Computed values

Within ωB97M-V//ωB97X-D3(BJ), the gas-phase dissociative electron attachment e⁻ + c-C4F8 → c-C4F7⁻ + F (parent molecule: octafluorocyclobutane) (remark: not checked against measurements) is found to have a thermochemical threshold energy at 0 K of 1.76 eV.